Computed values

With r2SCAN meta-GGA, we obtain for the Fe1 Mo8 Ta1(100) surface (P4/m) a surface energy of 3.10 J/m2.